NaCl-type molybdenum mononitride by PBEsol → average DOS within approximately ±0.2 eV of the Fermi level 0.801 states/eV per atom, average Fermi velocity 6.319 10⁵ m/s, ΔE relative to P63mc 396.2 meV/atom